LAK on r²SCAN geometries predicts that an O atom (bonded to 1 In and 2 Ga; 3.93 Å from the defect) at interstitial H (charge +1; as a hydroxyl; nearest metals Ga at 2.3 Å, In at 2.5 Å, In at 2.8 Å, In at 3.1 Å and Zn at 3.2 Å) in melt-quenched amorphous InGaZnO4 (quench rate 3 K/ps) (remark: such values missed their lab check; a learned potential made the glass) has a quadrupole coupling C_Q of ¹⁷O of 2.21 MHz.